Simulation summary

[r2SCAN+U+rVV10] Br4CuNi (P2_1): calculated bandgap = 0.5 eV